- IrSi (#62), cleavage fracture on (010) planes, MnP structure, setting with c > a > b, interlayer spacing 1.63 Å at the cut, mixed Ir–Si termination on both surfaces: DFT (r2SCAN) (remark: not checked against measurements; r2SCAN probably overstates the clean faces' magnetism) relaxed cleavage energy (sum over both faces, 1×1 cell) 4.13 J m⁻², unrelaxed work of separation (both surfaces combined) 4.67 J m⁻², σ_max of the rigid traction–separation curve 29.9 GPa, opening displacement at peak traction 0.7 Å, rigid decohesion energy per bond crossing the cleavage plane 1.01 eV